crystal  space group  case  observed  functional  remark  formation energy per atom [eV atom⁻¹]
Cd₃Zn₃S₄Se₂  P1  -  -  HSE  -  -0.80
YClBr₂  C2/m  -  -  rev-vdW-DF2  -  -2.27
SrNbO3  R-3c  -  -  GGA-PBEsol  -  -2.93
Pt₄Se₃SO₁₆  Imm2  -  -  SevenNet-0 (machine-learned potential)  doubtful: it relaxed to a cell whose proportions differ from the given one's by over 8%  -0.59
Pd₂ZrO₆  P3̄1m  -  -  r2SCAN+D3(BJ)  -  -1.52
Zr₃Hf₅Ti  P6̄2m  -  -  r²SCAN  -  0.04
tetragonal scheelite VBiO₄  I4₁/a  -  -  GGA-PBEsol  -  -2.02
AsSeCl  P63mc  sheet, 1 layer  -  PET-OMat-S (machine-learned potential)  doubtful: it includes the strain energy of another functional's geometry  -0.45
Zn₂HgS₃  Cmc2₁  -  -  PET-OMAD-S (machine-learned potential)  -  -0.60
Ru₂Co₃Mn  Amm2  -  -  r²SCAN  doubtful: it includes the strain energy of another functional's geometry  0.31
Pb₂Ge₅Se₅Te₂  Imm2  -  -  GGA-PBEsol  -  -0.23
ordered Zr₀.₅Ti₀.₅O₂  I4₁md  -  ZrTiO4 (Pbcn): formation enthalpy -2024.1 kJ/mol (298 K)  LDA  doubtful: it includes the strain energy of another functional's geometry  -3.54
Bi₂Rh₂Sr  P2₁/m  -  -  r²SCAN  -  -0.47
InSb₃Se₂Te₄  Pm  -  -  r2SCAN+D3(BJ)  -  -0.23
ZnKP  P6̄m2  -  -  GGA-PBEsol  -  -0.45
Mg2Au3AgHg3  Cm  -  -  r2SCAN-L  doubtful: it includes the strain energy of another functional's geometry  -0.11
TaPd  P4/mmm  -  -  r2SCAN+SOC  -  -0.27
Mo₄VSi₃  I4/mcm  -  -  GGA-PBEsol  -  -0.53
MgCdZn2Si2O8  Pm  -  -  GGA-PBEsol  -  -2.12
SnCdK₂S₄  I4̄  -  -  r²SCAN  -  -1.04
Sb₆S₄Te₅  Cm  -  -  PET-MAD-S 1.6+D3(BJ) (machine-learned potential)  -  -0.20
ordered Cd₀.₇₅Hg₀.₂₅Se  Amm2  -  -  MS2  -  -0.47
AgAu  Pmma  -  Ag0.5Au0.5 (alloy, Fm-3m): formation enthalpy -0.95 kcal/mol, or -0.0412 eV/atom (solid solution)  MACE-MPA-0 (machine-learned potential)  -  -0.05
Nb₃ZrCN₃  P3m1  -  -  GGA-PBEsol  -  -1.27
CsRbNa4Ag6P4  P2/m  -  -  PET-OMat-S (machine-learned potential)  -  -0.30
Ca3Ag2F8  P2/m  -  -  HSE  -  -3.09
Zn₃Sc₂Si  Fmmm  -  -  HSE  -  -0.48
Al₃Ni₂PdHf₃  P6̄2m  -  -  r²SCAN  -  -0.69
VTiNb₂S₅O₃  Cm  -  -  AM05  doubtful: it includes the strain energy of another functional's geometry  -1.53
PdAu2Sn3  R-3c  -  -  r2SCAN+SOC  doubtful: it includes the strain energy of another functional's geometry  -0.27
AgCuIn2TeS3  Cm  -  -  PET-MAD-S 1.6 (machine-learned potential)  -  -0.54
HfSb₂  I4/mcm  -  -  PET-OMat-S (machine-learned potential)  -  -0.37